* Ca2PtAg (P21/m): r²SCAN platinum electric field gradient (Vzz) 10.4 ×10²¹ V/m², Pt quadrupolar asymmetry parameter ηQ 0.13
* Ti3AuC (P21/m): r²SCAN gold electric field gradient (Vzz) -19.3 ×10²¹ V/m², Au quadrupolar asymmetry parameter ηQ 0.52, Au quadrupolar coupling constant CQ (absolute value) 255 MHz, highest pure quadrupole resonance frequency of gold 133 MHz
* BaIr2Zn5 (Immm): r²SCAN iridium electric field gradient (Vzz) -3.98 ×10²¹ V/m², Ir quadrupolar asymmetry parameter ηQ 0.76
* V3NiIr2Ga2Al (Amm2): r²SCAN iridium electric field gradient (Vzz) -1.92 ×10²¹ V/m², Ir quadrupolar asymmetry parameter ηQ 0.63
* SrCu2Au3 (P6/mmm): r²SCAN gold electric field gradient (Vzz) -20.4 ×10²¹ V/m², Au quadrupolar asymmetry parameter ηQ 0.89, Au quadrupolar coupling constant CQ (absolute value) 269 MHz, highest pure quadrupole resonance frequency of gold 151 MHz
* Pd2AuZn6 (P-62m): r²SCAN gold electric field gradient (Vzz) -3.03 ×10²¹ V/m², Au quadrupolar asymmetry parameter ηQ 0.00
* Ba4AuIn2 (I4/mmm): r²SCAN gold electric field gradient (Vzz) -5.74 ×10²¹ V/m², Au quadrupolar asymmetry parameter ηQ 0.00
* NaY2OsO6 (P21/c): r²SCAN osmium electric field gradient (Vzz) -5.48 ×10²¹ V/m², Os quadrupolar asymmetry parameter ηQ 0.92, Os quadrupolar coupling constant CQ (absolute value) 114 MHz, highest pure quadrupole resonance frequency of osmium 64.5 MHz
* Au2Ga2Se3S (C2): r²SCAN gold electric field gradient (Vzz) -38.6 ×10²¹ V/m², Au quadrupolar asymmetry parameter ηQ 0.26, Au quadrupolar coupling constant CQ (absolute value) 511 MHz, highest pure quadrupole resonance frequency of gold 258 MHz
* FeCo2Pt (I4/mmm): r²SCAN platinum electric field gradient (Vzz) -2.71 ×10²¹ V/m², Pt quadrupolar asymmetry parameter ηQ 0.00
* Ba6PdPtIn (P312): r²SCAN platinum electric field gradient (Vzz) -1.10 ×10²¹ V/m², Pt quadrupolar asymmetry parameter ηQ 0.00
* Rh2PtZn (I-4m2): r²SCAN platinum electric field gradient (Vzz) 4.41 ×10²¹ V/m², Pt quadrupolar asymmetry parameter ηQ 0.00